RbLi6BiO6 (R-3m) was studied in r²SCAN, where its bulk over shear modulus equals 1.65, its longitudinal sound speed equals 5.82 km/s, its transverse sound speed equals 3.37 km/s, its mean sound speed equals 3.74 km/s, its Debye temperature equals 504 K and its minimum lattice thermal conductivity equals 1.4 W/(m K).